Task: estimate the PBEsol result for La5YAu4Ag2 (space group I4mm).
Answer: min. optical phonon freq. at Γ (imag. as negative) 12.35 cm-1

Q: What does AM05 give for Rh2ZnIn (space group P4/mmm)?
A: The min. optical phonon freq. at Γ (imag. as negative) is 126.1 cm-1.

Q: What does r2SCAN give for Ba3Sb2O8 (space group R-3m) ((0001) in-plane biaxial strain of +2.4%, no out-of-plane cell relaxation)?
A: The min. optical phonon freq. at Γ (imag. as negative) is -52.30 cm-1.

Q: What does SevenNet-l3i5 (machine-learned potential) give for Ba2CuO2F2 (space group I4/mmm)?
A: The min. optical phonon freq. at Γ (imag. as negative) is 81.66 cm-1.